Simulation summary

| compound | symmetry | system | functional | remark | result |
|---|---|---|---|---|---|
| the aqueous conversion of [Mg(C6H5O7)(OH)(H2O)2]²⁻ (octahedral, singlet, ligand bound by 1 alcohol OH and 2 carboxyl O, protonated at coordinated alcohol O) to [Mg(C6H5O7)(OH)(H2O)]²⁻ (trigonal bipyramidal, singlet, ligand bound by 1 alcohol OH and 2 carboxyl O, protonated at coordinated alcohol O) | - | balanced by liquid water; ligand, in any protonation state: citrate | PBE0-D3(BJ)/SMD//B3LYP-D4 with no outer waters | not checked against measurements | standard Gibbs energy change at 25 °C 3.0 kJ/mol |
| tungsten (W) | - | W-vacancy-assisted migration of W-site Ta, path: the lowest for long-range travel | GGA-PBEsol | this method missed its lab check | migration volume (positive if pressure raises the barrier) 0.7 Å³; slope of the migration barrier with tensile biaxial strain in the (110) plane (minimum over orientations) -76 meV/%; slope of the migration barrier with tensile biaxial strain in the (110) plane (maximum over orientations) 49 meV/%; slope of the migration barrier with tensile strain under uniaxial stress along [100] (minimum over orientations) -8 meV/%; slope of the migration barrier with tensile strain under uniaxial stress along [100] (maximum over orientations) -3 meV/% |
| wz-ZnO with Y and compensating vacancies on 12.5% and 6.25% of the cation lattice sites, respectively | - | stress-free, one quasi-random Zn39Y6O48 cell | HSE06 | not checked against measurements | static permittivity perpendicular to c (at fixed strain) 10.56; static permittivity along c (at fixed strain) 10.50 |
| gaseous PbOCl | - | name: chlorooxolead | G0W0@ωB97X-D3(BJ)//ωB97X-D3(BJ) | not checked against measurements | binding energy of occupied level 7 (counted from the highest, with levels of like energy grouped) 11.9 eV; binding energy of occupied level 8 (counted from the highest, with levels of like energy grouped) 12.0 eV; binding energy of occupied level 9 (counted from the highest, with levels of like energy grouped) 12.4 eV; binding energy of occupied level 10 (counted from the highest, with levels of like energy grouped) 13.8 eV; binding energy of occupied level 11 (counted from the highest, with levels of like energy grouped) 16.7 eV; binding energy of occupied level 12 (counted from the highest, with levels of like energy grouped) 24.1 eV |
| a-InGaZnO (In:Ga:Zn = 1:1:4) | - | Zn atom (neighbours O at 1.87, 1.89 and 1.94 Å; nearest metal Ga at 2.65 Å; 2.23 Å from the defect) at an O vacancy (charge +2; the missing O was bonded to 1 In and 2 Zn; nearest metals Zn at 1.9 Å, Zn at 2.2 Å, Zn at 2.6 Å, In at 3.0 Å and In at 3.4 Å) | HSE06 ΔSCF on r2SCAN geometries | not checked against measurements; a learned potential made the glass; without the cell's charged background, about 0.2 eV higher per unit of positive charge | core-level Zn 2p binding-energy shift (relative to its element's mean in the defect-free film) 0.92 eV |
| ordered In0.25Al0.75P | P-43m, no. 215 | Ge on the Al site, an ordered alloy | r²SCAN | - | Bader charge of the Ge atom (defect charge +1) 0.79 e |
| monoclinic hafnium oxide | - | Sn-F pair (Sn_{Hf}–F_{O}), charge 0, spin 1/2, on the O site with 3 Hf at a mean 2.08 Å, about C1 symmetry, nucleus: O with 2 Hf at 2.04 to 2.06 Å and 1 Sn at 2.15 Å, 2.15 Å from the atom with the most spin | DD-PBE0 on HSE06 geometries | this charge is never the stable one | isotropic ¹⁷O hyperfine coupling a -34.9 MHz; axial ¹⁷O hyperfine coupling b (A∥ = a + 2b) -8.89 MHz; quadrupole coupling eQVzz/h of ¹⁷O 1.39 MHz; net spin on the atom (in its Voronoi cell) 0.057 electrons |
| wurtzite-phase Al0.67Sc0.33N (0001) layer between two grounded Ti-terminated TiN (111) contacts | - | 8 cation planes thick, ordered alloy with zigzag chains of the rarer cation, rock-salt TiN strained to fit the film, single domain, with 1/3 F added for each outermost cation at its top interface, at the bottom electrode | LDA on r2SCAN+rVV10 geometries | the same calculation in r2SCAN+rVV10 missed its lab check; the electrode is strained by up to 5.6%; an interface reacted; a band edge is near the Fermi level in r2SCAN+rVV10, so carriers may spill into the film; includes any change in the interface's bonding | change in the electron barrier on polarization switching (pointing away from the electrode minus toward it) -1.08 eV |
| a-InGaZnO (In:Ga:Zn = 2:1:3) | - | O atom (neighbours Ga at 1.77 Å (which has 4 O), Zn at 1.88 Å (4 O), Zn at 1.97 Å (4 O)), defect-free, quenched sample 2, 1 eV broadening, energy scale calibrated to ZnO's measured peak | LAK with a full core hole on r2SCAN geometries | such values missed their lab check; a learned potential made the glass | onset of the O K-edge absorption (where the cross-section reaches 0.25 Mb) 532.27 eV; centroid of the O K-edge absorption (over 528 to 548 eV) 538.75 eV; peak energy of the O K-edge absorption (1st of 2 peaks) 534.9 eV; peak energy of the O K-edge absorption (2nd of 2 peaks) 540.9 eV |
| Ge dangling bond with three Ge back-bonds in the near-interface region of Ge(001) covered by SiO2 | - | 0.7 Å into the Ge from interface 1, total charge 0, reaction: Ge• + NH3 → Ge-NH2 + H | r²SCAN | one path at one site in one model; the released atom ends up bonded, not free; the bonds that change differ from those named; not checked against measurements | energy of the transition state relative to the neutral dangling bond alone and NH3 in the gas 1.63 eV |
| amorphous oxide of Ga and Zn in the atomic ratio 1:2 | - | 13 O atoms (those within 4 Å of the defect) at an O vacancy holding one H (charge -1; as H on metal; the missing O was bonded to 4 Zn; nearest metals Zn at 1.7 Å, Zn at 2.0 Å, Zn at 2.3 Å, Zn at 2.7 Å and Zn at 3.3 Å) | r²SCAN | not checked against measurements; a learned potential made the glass; it may ionize in a larger cell; metals trap two of the electrons, and in HSE06 such forms are almost never as stable as charge +1; includes a lasting rearrangement of the glass; without the cell's charged background, about 0.2 eV higher per unit of positive charge | mean initial-state O 1s binding-energy shift (relative to the same atoms without the defect) -0.14 eV |
| NbN | P-6m2 | dissolved Os, rich limits set by the pure elements or spontaneous vacancies, ignoring other compounds | optB86b-vdW on r2SCAN geometries | the same calculation in r2SCAN missed its lab check | equilibrium activation energy of diffusion by Nb vacancies, from its most stable site (Nb-rich) 5.96 eV; equilibrium activation energy of diffusion by Nb vacancies, from its most stable site (N-rich) 3.29 eV |